Calculated properties

DFT (PBEsol) gives the (10-10) surface of MgFe2 in P63/mmc (12.4 Å film) a net magnetic moment of 1.2 μB/atom.